## Fe2Ir (space group Cmcm), (021) surface
r²SCAN results
surface energy: 2.53 J/m2

## SrPdIn2 (space group Cmcm), (130) surface
r²SCAN results
surface energy: 0.74 J/m2